Simulation summary

Formula	Case	Method	Remark	Length of the shortest hafnium–oxygen bond [Å]	Hf-O bond length (max) [Å]	Length of the shortest hafnium–fluorine bond [Å]	Hf-F bond length (max) [Å]	r(Hf_surf–N_ads) [Å]
fluorinated (001) surface of monoclinic HfO2 with a bridging F coverage of 7.6 nm⁻²	surface Hf atom (bonded to 4 O and 2 F, and to N of the adsorbate; 1.0 Å below the adsorbate-free surface's top heavy atom) beside intact adsorbed HNMe2, coverage 0.95 per nm²	r2SCAN+rVV10	one of several forms of this termination; the surface is metastable, as it has a lower form	1.94	2.27	2.10	2.17	2.35